Simulation summary

At the r²SCAN ΔSCF on r²SCAN+rVV10 geometries level, an O atom (bonded to H and C, and to Ta of the surface) of intact adsorbed EtOH on bare, distorted (100) surface of cubic TaN (surface coverage 0.65 nm⁻²) (remark: not checked against measurements; the thin slab distorts; the surface is metastable, as it has a lower form; the slab is probably too thin, so it may be 0.4 eV off) shows a core-level O 1s binding-energy shift (relative to O bonded to H and C in gaseous EtOH, after adding the adsorbate-free surface's work function) of -0.90 eV, an initial-state part of the O 1s shift (relative to O bonded to H and C in gaseous EtOH, after adding the adsorbate-free surface's work function) of 2.03 eV and a final-state (screening) part of the O 1s shift (relative to O bonded to H and C in gaseous EtOH, after adding the adsorbate-free surface's work function) of -2.93 eV.

At the HSE06 ΔSCF on r²SCAN geometries level, an O atom (neighbours Ga at 1.92 Å (which has 4 O), In at 2.15 Å (5 O), In at 2.22 Å (6 O), In at 2.23 Å (6 O); 2.71 Å from the defect) at an O vacancy holding one H (charge +1; as H on metal; the missing O was bonded to 2 In and 2 Ga; nearest metals Ga at 2.0 Å, In at 2.1 Å, Ga at 2.3 Å, In at 2.7 Å and Ga at 3.3 Å) in amorphous indium-gallium oxide (3:1 In:Ga) (remark: not checked against measurements; a learned potential made the glass; without the cell's charged background, about 0.2 eV higher per unit of positive charge) shows a ΔBE(O 1s) relative to the O mean in the defect-free film of 0.42 eV.

According to HSE06 ΔSCF on r²SCAN geometries, an O atom (neighbours Zn at 1.88 Å (which has 5 O), Ga at 1.89 Å (4 O), Zn at 1.92 Å (4 O); 2.42 Å from the defect) at interstitial H (charge -1; as H on metal; nearest metals Ga at 1.6 Å, Zn at 1.9 Å, Ga at 2.5 Å, Zn at 3.2 Å and Zn at 3.5 Å) in amorphous InGaZnO_x (In/Ga/Zn molar ratio 1/3/6) (remark: not checked against measurements; a learned potential made the glass; usually not the lowest form at this charge; without the cell's charged background, about 0.2 eV higher per unit of positive charge) has a ΔBE(O 1s) relative to the O mean in the defect-free film of -0.94 eV.

At the LAK ΔSCF on r²SCAN geometries level, the O atom (of those within 4 Å) whose 1s level changes most at an O vacancy (charge +2) in amorphous In-Ga-Zn oxide (In:Ga:Zn = 1:4:1) (remark: not checked against measurements; a learned potential made the glass; without the cell's charged background, about 0.2 eV higher per unit of positive charge; some sites include a lasting rearrangement of the glass) shows a site-averaged O 1s CLS (8 sites, site BE minus mean O BE in the defect-free film) of 0.29 eV, an O 1s core-level binding energy shift relative to the O average in the defect-free film (minimum over 8 sites) of -0.69 eV and a highest of 8 site-resolved oxygen 1s binding-energy shifts, with the oxygen mean in the defect-free film taken as zero of 1.25 eV.

At the RPBE ΔSCF on r²SCAN+rVV10 geometries level, an O atom (in CO; bonded to C; one of 2 alike) of the adsorbed product of the step Co(C5H5)(CO)* → Co(C5H5)* + CO* (earlier: CoCp(CO)2 dissociates at its bond to CO) on bare Ru(0001) slab (surface coverage 0.99 nm⁻²) (remark: not checked against measurements; not fully relaxed in its magnetic state; may be in another magnetic state; the product may have lower forms) shows a core-level O 1s binding-energy shift (relative to O bonded to C in gaseous CoCp(CO)2, after adding the adsorbate-free surface's work function) of -2.27 eV.

According to HSE06 ΔSCF, an O atom (bonded to 3 Al at 1.77 to 1.84 Å; 1.1 Å into the amorphous Al2O3 from the interface at the N face (000-1) of GaN) in a stack of Al2O3-covered GaN(0001) (remark: atoms' shifts narrowly missed their lab check; one small model of the interface; the glass has partly ordered) has a ΔBE(O 1s) vs. the amorphous Al2O3 interior mean of 0.21 eV.

According to HSE06 ΔSCF on r²SCAN geometries, interstitial N next to interstitial O in 4H-SiC [P63mc] (4H polytype, charge -1, on the C site with 4 Si at 1.88 to 1.90 Å, atom: O with 1 C at 1.44 Å and 3 Si at 1.84 to 2.00 Å, part of the defect) (remark: such values missed their lab check) has an O 1s core-level binding energy shift relative to substitutional O on the C site in charge state +2 of -3.39 eV.

At the HSE06 ΔSCF on r²SCAN geometries level, an O atom (neighbours Ga at 1.84 Å (which has 4 O), Ga at 1.85 Å (4 O), Zn at 2.06 Å (5 O); H at 2.27 Å; 2.27 Å from the defect) at an O vacancy holding one H (charge -1; as H on metal; the missing O was bonded to 3 In; nearest metals In at 1.9 Å, In at 1.9 Å, In at 2.0 Å, Zn at 2.9 Å and Ga at 3.5 Å) in a-InGaZnO4 (cooling rate 3 K/ps) (remark: not checked against measurements; a learned potential made the glass; metals trap two of the electrons, and in HSE06 such forms are almost never as stable as charge +1; includes a lasting rearrangement of the glass; without the cell's charged background, about 0.2 eV higher per unit of positive charge) shows a ΔBE(O 1s) relative to the O mean in the defect-free film of -0.09 eV.

According to PBEsol ΔSCF on r²SCAN geometries, an O atom (bonded to 2 Al at 1.83 to 1.89 Å and 1 La at 2.39 Å; bonded to the added La; 4.2 Å into the amorphous Al2O3 from the electrode's outer plane) at La on Al's site (3.6 Å into the amorphous Al2O3 from the electrode's outer plane) in a stack of TiN(001)/a-Al2O3/TiN(001) (+5.2 O/nm²) (remark: atoms' shifts narrowly missed their lab check; one small model of the interface; the stack has a lower, rebuilt form; includes a wider rearrangement of the stack; atoms move off their sites) has an O 1s chemical shift relative to the same atom in the absence of the defect of -0.17 eV, an initial-state contribution to the O 1s core-level shift relative to the same atom without the defect of 0.08 eV and a final-state (screening) contribution to the O 1s binding energy shift relative to the same atom in the defect-free structure of -0.25 eV.

At the LAK ΔSCF on r²SCAN geometries level, an O atom (neighbours Zn at 1.93 Å (which has 4 O), In at 2.08 Å (5 O), In at 2.17 Å (6 O); 3.85 Å from the defect) at an O vacancy holding two H (charge 0; as two H on metals; the missing O was bonded to 3 In and 1 Zn; nearest metals In at 2.1 Å, Zn at 2.3 Å, In at 2.5 Å, In at 2.6 Å and Zn at 3.4 Å) in amorphous InGaZnO_x (In/Ga/Zn molar ratio 1/1/2) (remark: not checked against measurements; a learned potential made the glass; includes a lasting rearrangement of the glass) shows a ΔBE(O 1s) relative to the O mean in the defect-free film of -0.82 eV.

At the r²SCAN ΔSCF on HSE06 geometries level, an O atom (bonded to 2 Si at 1.61 Å with an angle of 158°; 5.4 Å into the amorphous SiO2 from the interface at the Si face (0001) of 4H-SiC) in a stack of 4H-SiC/SiO2 heterostructure formed on the polar faces (model no. 3) (remark: atoms' shifts narrowly missed their lab check; one small model of the interface) shows a ΔBE(O 1s) vs. the amorphous SiO2 interior mean of 0.09 eV.

According to HSE06 ΔSCF on r²SCAN geometries, an O atom (neighbours In at 2.02 Å (which has 5 O), In at 2.14 Å (6 O), In at 2.14 Å (6 O)) in amorphous InGaZnO_x (In/Ga/Zn molar ratio 2/1/1) (pristine structure from quench run 2) (remark: not checked against measurements; a learned potential made the glass) has a ΔBE(O 1s) relative to the O mean in the defect-free film of -0.50 eV.